CaAl$_2$Bi$_2$ in R$\bar{3}$m by DFT-PBEsol -> wavenumber of the lowest-lying optical phonon at the Brillouin zone centre (negative if imaginary) 49.88 cm-1